SrYSn4 (space group I-4m2, #119) by OFR2 => density of states within about 0.2 eV of the Fermi energy 0.426 states/eV per atom
MgScPtRh (space group F-43m, #216) by LDA => Poisson's ratio (Voigt–Reuss–Hill average) 0.377
rhombohedral perovskite KNbO3 by PBEsol => mean clamped-ion dielectric constant 5.524, n_avg (long-wavelength limit, mean over directions) 2.350, ne − no -0.090; vs experiment: KNbO3 (Amm2): electronic permittivity = 4.69, refractive index = 2.2 (single crystal, at 633 nm), size of the birefringence = 0.1478 (single crystal)
Ge3S2Se4 (space group P-3m1) by r2SCAN+rVV10 => cell length a 3.534 Å, cell parameter along the c axis 18.23 Å, density ρ 5.034 g/cc, nearest-neighbor distance averaged over all atoms 2.507 Å
Be2Cd2ZnHgS6 (space group Cm, #8) by PET-OMAD-S (machine-learned potential) => formation enthalpy -0.64 eV/atom
Hf5In (space group P-62m, #189) by PBEsol => in-plane ρ0 × λ (⊥ c) 21.60 10⁻¹⁶ Ω m², ρλ along the c-axis 17.57 10⁻¹⁶ Ω m², Poisson's ratio (Voigt–Reuss–Hill average) 0.276, polycrystalline longitudinal sound velocity 3.848 km s⁻¹, polycrystalline transverse sound velocity 2.139 km s⁻¹, ΘD (elastic) 255.5 K
InTaO4 (space group Cmmm, #65), -1% uniaxial strain along [100] by PBEsol => strain energy 1.790 meV per atom, stress along the uniaxial loading direction (positive for tension) -4.293 GPa
HfRuCuSi2 (space group I-4m2, #119), +2.25% biaxial strain in the (001) plane, other dimensions held by SCAN => density of states within about 0.2 eV of the Fermi energy 0.640 states/eV per atom
LaNi2Ga (space group R-3m, #166) by AM05 => formation enthalpy -0.52 eV/atom
Ca2CdTeO6 (space group Fm-3m) by HSE06 => density ρ 5.136 g/cc, nearest-neighbor distance averaged over all atoms 2.116 Å, cell length a 8.134 Å, Ca-site bond length averaged over the 12 nearest neighbours 2.880 Å
Li2CdSnS4 (space group I-42m, #121), -1.5% biaxial strain in the (001) plane by PBEsol (remark: without LO-TO splitting) => top zone-centre optical mode 382 cm^-1
Fe3Cu3Sb2As (space group P-6) by PBEsol (remark: not the ground state; without LO-TO splitting) => top zone-centre optical mode 260 cm^-1
TiMnRhGe (space group F-43m) by HSEsol => frequency of the lowest Γ-point optical mode (negative values denote imaginary frequencies) 227.8 cm^-1
TaCo2P2 (space group P-3m1, #164) by r²SCAN => density ρ 9.246 g/cc, nearest-neighbor distance averaged over all atoms 2.230 Å, cell length a 3.586 Å, cell parameter along the c axis 5.818 Å, Ta-site bond length averaged over the 6 nearest neighbours 2.578 Å
CaAl2C2 (space group P-3m1) by PBEsol => volume 12.9 Å³ per atom
ordered NbS0.75Se1.25 (space group P3m1, #156), +2.4% uniaxial strain along [1-100], other dimensions held by HISS => density of states within about 0.4 eV of the Fermi energy 0.613 states/eV per atom
half-Heusler LiZnAs by r²SCAN => cell length a 5.906 Å, density ρ 4.748 g/cc, nearest-neighbor distance averaged over all atoms 2.557 Å, shortest Li–neighbor distance in the first coordination shell 2.557 Å, first-shell Li bond distance (max.) 2.557 Å; vs experiment: a = 5.924 Å (fluorite), density = 4.58 g/cm³ (zincblende)
Pt7Cu (space group Fm-3m, #225) by r²SCAN => electron-phonon resistivity at 300 K 10.1 micro-ohm cm
CoNi3Ag2 (space group P2/m) by MACE-MPA-0 (machine-learned potential) (remark: without LO-TO splitting) => top zone-centre optical mode 236 cm^-1
TiMoGe4 (space group F222, #22) by r²SCAN => formation enthalpy -0.21 eV/atom
ordered In0.8Ga0.2P (space group I-4, #82) by PET-OMat-S (machine-learned potential) => elastic tensor component C44 45.15 GPa, Poisson's ratio (Voigt–Reuss–Hill average) 0.266, Vickers hardness (empirical model) 5.148 GPa, polycrystalline longitudinal sound velocity 4.871 km s⁻¹, polycrystalline transverse sound velocity 2.751 km s⁻¹, ΘD (elastic) 310.7 K
beta-MnB, +2% biaxial strain in the (100) plane by HSE06 (remark: doubtful: it relaxed to a cell whose proportions differ from the given one's by over 8%) => net magnetic moment μ 1.59 μB per atom; vs experiment: unstrained MnB (Pnma): saturation moment per atom = 0.96 μB (extrapolated to 0 K)
ZrAuAl (space group F-43m) by MS2 => orientationally averaged effective hole mass (harmonic average) 0.262 m₀
TiPt2S3Se3 (space group Cm, #8), on the lattice of HfPt2S3Se3 by rVV10 => theoretical smallest valence-to-conduction band gap at the same k-point 0.533 eV
Sr2TaNbF14 (space group Pm, #6), -0.75% biaxial strain in the (001) plane by PET-OMAD-S+D3(BJ) (machine-learned potential) => strain energy 0.461 meV per atom, mean biaxial stress (tension positive) -0.792 GPa
MgPd5 (space group P-62m, #189) by HSE06 => theoretical VBM–CBM gap 0.00 eV
AgAuCuSbTe4 (space group P222, #16) by PBEsol => volume 25.7 Å³ per atom
Mo2RhCo (space group Pmmm) by r²SCAN (remark: without LO-TO splitting) => top zone-centre optical mode 241 cm^-1
TiTaV2Ge2 (space group P4mm, #99) by PBEsol+DMFT => maximum dynamically screened moment of a d shell in the paramagnetic state 0.116 μ_B, highest instantaneous on-site magnetic moment of the d electrons 1.821 μ_B, quasiparticle mass enhancement 1.175
RbLiSO4 (space group F-43m, #216) by SCAN0 => theoretical VBM–CBM gap 7.78 eV
CdIn2SnN4 (space group I-42m, #121) by PET-OMat-S (machine-learned potential) => bulk modulus B 117 GPa
Ba2LuO3Cl (space group P4/nmm, #129) by r2SCAN+rVV10 => orientationally averaged effective hole mass (harmonic average) 1.531 m₀